Formula  Symmetry  System  Functional  Remark  Result
B-Ta<sub>2</sub>O<sub>5</sub>  -  substitutional Rh on the Ta site (RhTa)  r²SCAN  the spin is unsure  local moment on the Rh atom (charge -1, in its PAW sphere) 0.59 μB; local moment on the Rh atom (charge -3, in its PAW sphere) 0.55 μB
alpha-GeTe  R3m  Rh on Ge's site  r2SCAN+rVV10  the spin is unsure; a lower state may be missing; this charge state isn't settled  local moment on the Rh atom (charge 0, in its PAW sphere) 0.51 μB